## Ba2Si5N8 (Pmn21)
r²SCAN results
Ba 5p electron count per atom (filled states): 5.9
centre of gravity of the occupied Ba 5p states with respect to the top of the valence band: -11.67 eV
Si 3p electron count per atom (filled states): 1.2
centre of gravity of the occupied Si 3p states with respect to the top of the valence band: -5.05 eV
N 2p electron count per atom (filled states): 4.6
centre of gravity of the occupied N 2p states with respect to the top of the valence band: -3.29 eV

## tetragonal ordered TiNiRhGa₀.₅Al₀.₅ (P-4m2, #115)
r²SCAN results
λ at the reflectance dip: 440 nm
R_min at the reflectivity dip: 50 %

## tetragonal UCaLi₂F₈ (I-4, #82)
r²SCAN+U results
E_VBM − E_VBM(opposite spin): 3.40 eV
E_CBM(opposite spin) − E_CBM: 1.04 eV

## tetragonal AlHg₂AgS₄ (I-42m, #121)
GW (G0W0 from r²SCAN) results
quasiparticle residue at the top of the valence band: 0.74
Z_CBM: 0.78

## Eu3Au2 (R-3), 151Eu Mössbauer spectrum
r²SCAN results
site-averaged isomer shift δIS (rel. to EuF₃): -6.3 mm/s

## monoclinic Ga₂MgCa₂ (C2/m, #12)
r²SCAN results
hyperbolic bandwidth: 0.00 eV
average interband contribution to Im(ε) in the 800–2500 nm range: 26

## tetragonal BiBa₂O₄ (I4/mmm, #139)
r²SCAN results
remark: metallic, and in good metals electrons carry most of the heat
B/G: 2.06
longitudinal speed of sound: 4.78 km s⁻¹
transverse sound velocity: 2.60 km s⁻¹
average sound velocity: 2.90 km s⁻¹
Debye temperature TD: 327 K
minimum lattice thermal conductivity: 0.80 W/m·K

## ZrRh (Cmcm)
r²SCAN results
DOS at the Fermi level: 0.39 per eV per atom

## monoclinic InAu₂Pd₈ (C2/m, #12)
r²SCAN results
intraband plasma frequency: 4.32 eV
√⟨v_F²⟩: 3.85 ×10⁵ m/s
bulk resistivity × electron mean free path: 12.9 ×10⁻¹⁶ Ω m²
ωp,min: 3.87 eV
largest principal value of ωp: 4.80 eV
resistivity–mean free path product along the best axis: 11.9 ×10⁻¹⁶ Ω m²

## PrCo2B2C (I4/mmm)
r²SCAN results
maximum atomic-sphere spin moment excluding 4f moments: 1.20 Bohr magnetons

## rhombohedral RuZnLa₂O₆ (R-3, #148)
r²SCAN results
Ru 4d electron count per atom (filled states): 5.9
centre of gravity of the occupied Ru 4d states with respect to the top of the valence band: -3.87 eV
O 2p electron count per atom (filled states): 4.9
centre of gravity of the occupied O 2p states with respect to the top of the valence band: -3.99 eV

## orthorhombic TiY (Pbcm, #57)
r²SCAN results
Y 4d electron count per atom (filled states): 2.1
yttrium 4d band centre (filled states only, Fermi level at zero): -1.25 eV
Ti 3d electron count per atom (filled states): 2.9
titanium 3d band centre (filled states only, Fermi level at zero): -1.18 eV